Calculated properties

r2SCAN+rVV10 run on Ba4BiS2 [Cmcm] finished: theoretical density = 5.02 g/cm³, E_compound − E_competing phases = 53 meV per atom, cohesive energy per atom = 4.30 eV per atom, DOS at E_F = 0.09 per eV per atom
r2SCAN+rVV10 run on orthorhombic BiGaSe [Pnma, #62] finished: theoretical density = 7.16 g/cm³, cohesive energy per atom = 3.17 eV per atom
DFT-r2SCAN run on orthorhombic InHf6N4 [Cmcm, #63] finished: theoretical density = 13.15 g/cm³, E_compound − E_competing phases = 120 meV per atom, cohesive energy per atom = 6.80 eV per atom, DOS at E_F = 0.39 per eV per atom
r2SCAN+rVV10 run on orthorhombic SiSe [Cmc21, #36] finished: theoretical density = 3.64 g/cm³, E_compound − E_competing phases = 47 meV per atom, cohesive energy per atom = 4.09 eV per atom
DFT-r2SCAN run on ZnBe2Te3 [Cc] finished: theoretical density = 5.27 g/cm³, E_compound − E_competing phases = 10 meV per atom, cohesive energy per atom = 3.14 eV per atom
DFT-r2SCAN run on tetragonal ScPt7Ge2 [I4/mmm, #139] finished: theoretical density = 15.89 g/cm³, E_compound − E_competing phases = 14 meV per atom, cohesive energy per atom = 5.86 eV per atom, DOS at E_F = 0.27 per eV per atom
r2SCAN+rVV10 run on tetragonal AgCuInGaTe4 [I-4, #82] finished: theoretical density = 6.00 g/cm³, E_compound − E_competing phases = 5 meV per atom, cohesive energy per atom = 3.19 eV per atom
r2SCAN+rVV10 run on rhombohedral MgCrN2 [R-3m, #166] finished: theoretical density = 4.75 g/cm³, E_compound − E_competing phases = 13 meV per atom, cohesive energy per atom = 4.70 eV per atom, DOS at E_F = 0.25 per eV per atom